First-principles data

| compound | system | theory | remark | result |
|---|---|---|---|---|
| amorphous InGaZnO4 | Zn atom (neighbours O at 1.97, 1.99, 2.02, 2.23 and 2.33 Å; nearest metal Zn at 2.78 Å; 3.89 Å from the defect) at interstitial H (charge +1; as a hydroxyl; nearest metals Ga at 2.3 Å, Ga at 2.4 Å, Zn at 2.6 Å, Zn at 2.6 Å and Ga at 2.9 Å) | LAK ΔSCF on r2SCAN geometries | not checked against measurements; a learned potential made the glass; without the cell's charged background, about 0.2 eV higher per unit of positive charge | Zn 2p XPS binding energy shift vs. the mean over Zn atoms in the defect-free film -0.02 eV |
| α-cristobalite SiO2(101) surface with 4.9 single silanol groups per nm² | O atom (in C9H23Al2O2; bonded to C and 2 Al; one of 2 alike) of the adsorbed product of the step O-SiMe3* + [AlMe2(OiPr)]2 → O-Al2Me3(OiPr)2* + SiMe4 (earlier: SiMe3(NMe2) binds at O-H and loses NMe2 as HNMe2), adsorbate coverage of 0.61 per nm² | HSE06 ΔSCF on r2SCAN+rVV10 geometries | not checked against measurements; the product may have lower forms | core-level O 1s binding-energy shift (relative to O bonded to C and 2 Al in gaseous [AlMe2(OiPr)]2) 0.16 eV |
| a free-standing (111) film of 5 cation layers cut from polar orthorhombic (Pca21) HfO2 | polar axis c, 1×2 cell, with 1 × (F⁻ added on the positive face and O replaced by F on the negative face) per 90 Å² cell | r2SCAN+rVV10 | not checked against measurements; the k-mesh can miss a band edge | ionisation energy of the positively polarised face 6.42 eV; IP (P⁻ surface) 7.12 eV; electron affinity E_vac − EC on the side with positive bound polarization charge 2.57 eV; electron affinity of the negative polar surface 3.28 eV; computed band-gap energy (counting any surface states) 3.84 eV |
| clean Ru(0001) surface | reaction AlMe2(OiPr) → AlMe(OiPr)* + Me* (AlMe2(OiPr) = isopropoxodimethylaluminium) at a full inhibitor layer of (dimethylamino)trimethylsilane (bound by SiMe3(NMe2) → SiC5H14N* + ½ H2; 1.9 per nm²), cell footprint 1.57 nm² | optB88-vdW//r2SCAN+rVV10 | not checked against measurements; the inhibitors move aside, over an unknown barrier | reaction energy from the separated reactants to the adsorbed products -1.28 eV |
| clean Si(111)-2×2 with adatoms | reaction Si2H6(g) → SiH3* + SiH3* (dissociative adsorption; SiH3 goes to the Si adatom and SiH3 to the Si rest atom) at an adatom and the nearest rest atom (bare Si and bare Si), 1.54 nm² cell | rev-vdW-DF2//r2SCAN+rVV10 | not checked against measurements | precursor-state adsorption energy before reaction (negative = bound) -0.39 eV; overall reaction energy, from the separated reactants to the product -1.97 eV |